At the mBEEF level, KNaLi2Be4SbP3 (Cm, No. 8) (remark: doubtful: it includes the strain energy of another functional's geometry) shows a KNaLi2Be4P4–KNaLi2Be4Sb4 mixing energy (C2/m endmembers as reference) of 33.66 meV atom⁻¹.